Experiment gives FeLaO3 (Pnma) an ordered moment of 4.6 μB (for Fe). Experiment gives FeLaO3 (orthoferrite (perovskite), Pnma) a saturation magnetisation of 0.00829 T (298 K, weak net moment of canted antiferromagnet). hybrid DFT (HSE06) predicts that rhombohedral FeLaO₃ has a maximum local magnetic moment of 3.97 Bohr magnetons, a saturation magnetic polarisation Js of 0.00 T and an energy of the lowest non-ferromagnetic order relative to the ferromagnetic state of -227 meV per magnetic atom.

DFT (r2SCAN) predicts that hexagonal Co₃Ni₂Te (P6₃/m) has a maximum local magnetic moment of 2.01 Bohr magnetons, a saturation magnetic polarisation Js of 0.90 T, an unsigned degree of spin polarisation at EF of 41 % and an energy of the lowest non-ferromagnetic order relative to the ferromagnetic state of 44 meV per magnetic atom.

DFT (r2SCAN) gives ZrFe2Si2 (I4/mmm) a maximum local magnetic moment of 2.56 Bohr magnetons, a saturation magnetic polarisation Js of 0.00 T, an unsigned degree of spin polarisation at EF of 0.00 % and an energy of the lowest non-ferromagnetic order relative to the ferromagnetic state of -13.9 meV per magnetic atom.

DFT (r2SCAN) gives C14 Co₂Mg a maximum local magnetic moment of 1.87 Bohr magnetons, a saturation magnetic polarisation Js of 0.95 T, an unsigned degree of spin polarisation at EF of 61 % and an energy of the lowest non-ferromagnetic order relative to the ferromagnetic state of 66 meV per magnetic atom.

DFT (r2SCAN) gives Mn2BiTe (Pmma) a maximum local magnetic moment of 4.25 Bohr magnetons, a saturation magnetic polarisation Js of 0.00 T, an unsigned degree of spin polarisation at EF of 0.00 % and an energy of the lowest non-ferromagnetic order relative to the ferromagnetic state of -9.5 meV per magnetic atom.

r2SCAN+U predicts that Mn2ScTaO6 (R3) has a maximum local magnetic moment of 4.19 Bohr magnetons, a saturation magnetic polarisation Js of 0.00 T and an energy of the lowest non-ferromagnetic order relative to the ferromagnetic state of -24 meV per magnetic atom.

DFT (r2SCAN) gives Ti4NbOs (C2/m) (remark: the magnetic order is undecided) a maximum local magnetic moment of 0.09 Bohr magnetons, a saturation magnetic polarisation Js of 0.03 T, an unsigned degree of spin polarisation at EF of 3 % and an energy of the lowest non-ferromagnetic order relative to the ferromagnetic state of 0.0 meV per magnetic atom.

DFT (r2SCAN) predicts that triclinic O₁₅Ti₈ (P-1) (remark: the magnetic order is undecided) has a maximum local magnetic moment of 0.29 Bohr magnetons, a saturation magnetic polarisation Js of 0.10 T and an unsigned degree of spin polarisation at EF of 96 %.